Computed values

PBEsol+D3(BJ) gives NaAsSe2 in R-3m an enthalpy of formation of -0.54 eV per atom.
SevenNet-l3i5 (machine-learned potential) gives ordered In0.625Sc0.375N in P-4 an enthalpy of formation of -0.57 eV per atom.
r²SCAN predicts that the Li-Eu compound Li2Eu in Fd-3m has an enthalpy of formation of -0.02 eV per atom.
MACE-MPA-0 (machine-learned potential) predicts that In2CO in R-3m has an enthalpy of formation of 0.03 eV per atom.
MACE-MPA-0 (machine-learned potential) predicts that scandium orthoborate in Pmmn has an enthalpy of formation of -3.09 eV per atom.
PET-OMAD-S (machine-learned potential) gives the Cu-Au compound CuAu in Pm-3m an enthalpy of formation of -0.04 eV per atom. When CuAu (phase not stated) is measured, the formation enthalpy is -4.46 kcal/mol (298.15 K).
SevenNet-0 (machine-learned potential) predicts that Fe2CoPdB2 (iron cobalt palladium boride) in Cm has an enthalpy of formation of -0.20 eV per atom.
GGA-PBEsol predicts that CaCuOS in Cmcm (remark: doubtful: it includes the strain energy of another functional's geometry) has an enthalpy of formation of -1.42 eV per atom.
SevenNet-l3i5 (machine-learned potential) predicts that the Sc-Ta-Fe compound ScTaFe2 in Fm-3m has an enthalpy of formation of -0.25 eV per atom.
PET-OMAD-S (machine-learned potential) gives ZrSiC2 in P3m1 an enthalpy of formation of -0.02 eV per atom.
GGA-PBEsol predicts that V4C3N in Pm-3m has an enthalpy of formation of -0.70 eV per atom.
MS2 gives VMoSe5 (vanadium molybdenum selenide) in I4mm (remark: doubtful: it includes the strain energy of another functional's geometry) an enthalpy of formation of 0.06 eV per atom.
MACE-MPA-0 (machine-learned potential) gives BaSrPbZrO6 in F-43m an enthalpy of formation of -2.59 eV per atom.
r²SCAN predicts that Pb2SrCl6 in I4/mmm has an enthalpy of formation of -1.70 eV per atom.
GGA-PBE gives Li3Ag5 in P3m1 an enthalpy of formation of -0.09 eV per atom.
GGA-PBE gives GaAlAsSb in R3m an enthalpy of formation of -0.28 eV per atom.